Computed values

Formula; Theory; Remark; Substitutional aluminum energy relative to the most stable aluminum state there [eV]; Energy of substitutional Al paired with an Mo-site vacancy, relative to the lowest-energy Al state there [eV]
grain boundary diffusion of Al in bcc Mo along the Σ3(112)[1-10] symmetric tilt boundary; RPBE; the same calculation in r2SCAN missed its lab check; 0.00; 2.35